Computed values

Within r2SCAN+rVV10, the (110) surface of silver antimony telluride [Fd3̄m] (15.0 Å film) (remark: doubtful: the k-mesh, or the interpolation on it, may be too coarse) is found to have a work function of 4.4 eV.

Within DFT (PBEsol), lithium platinate [C2/m] is found to have a bulk modulus of 112 GPa.

Within SevenNet-l3i5 (machine-learned potential), Na2AgAuPb2Se4 [P-1] is found to have a shear modulus (Hill average) of 7.57 GPa, a Young's modulus (Hill average) of 19.90 GPa, a highest zone-centre vibration of the computed cell of 248.1 cm⁻¹, an energy of mixing from NaAuPbSe2 and NaAgPbSe2 in the P2/c structure of -2.261 meV/atom, a Poisson's ratio (Hill average) of 0.314 and a longitudinal speed of sound in a polycrystal of 2.110 km/s.

The (010) surface of InBiS₂ [C2/m] (7.4 Å film) was studied in r2SCAN+SOC (remark: doubtful: it includes the strain energy of another functional's geometry), where its surface energy equals 0.3 J/m2.